{"formula": "Fm-3m NaH(100)/Fm-3m KCl(100) stack", "xc": "r2SCAN+rVV10", "work of interfacial separation [J/m²]": 0.191, "minimum atom–atom distance between film and substrate [angstrom]": 2.97, "interface dipole [eV]": 0.386}
{"formula": "P-3m1 Ti2O(01-11)/P-62m TaN(10-10) stack, coincidence cell 2", "xc": "r2SCAN+rVV10", "work of interfacial separation [J/m²]": 4.43, "minimum atom–atom distance between film and substrate [angstrom]": 2.05, "interfacial contact potential [eV]": -0.214}
{"formula": "P63/mmc Mo2GaC(10-10) on Fm-3m Al(100)", "xc": "r2SCAN+rVV10", "work of interfacial separation [J/m²]": 2.05, "minimum atom–atom distance between film and substrate [angstrom]": 2.08, "interfacial contact potential [eV]": -0.123}
{"formula": "Fm-3m YB12(100) on F-43m ZnS(100), fit 2", "xc": "r2SCAN+rVV10", "remark": "this method failed a lab check: work of separation", "work of interfacial separation [J/m²]": 1.41}